First-principles data

We ran HSE06 ΔSCF on r2SCAN+rVV10 geometries on a C atom (in C2F3O2; bonded to 2 O and C) of the adsorbed product of the step OH* + CF3COOH → O2CCF3* + H2O on amorphous SiO2 with a surface OH density of 4.1 nm⁻² (adsorbate coverage of 0.69 per nm²) (remark: its lab check passed, but had no case like this; one small patch, and a learned potential made the glass; the surface is metastable, as it has a lower form; the product may have lower forms; less sure, as electrons probably drifted into a level that the hole pulls down) and found that its core-level C 1s binding energy (from the vacuum level of the adsorbate-free surface, calibrated to one measured line) is 296.18 eV.

We ran RPBE ΔSCF on r2SCAN+rVV10 geometries on a C atom (in C2H2F3O2; bonded to 3 F and C) of reacted CF3COOH (turned into C2H2F3O2 (with H from the slab, on Ru)) on Ru(0001), with a full layer of H in fcc hollows (coverage 0.99 per nm²) (remark: its lab check passed, but had no case like this; other products may be lower) and found that its core-level C 1s binding energy (from the Fermi level, calibrated to one measured line) is 291.73 eV.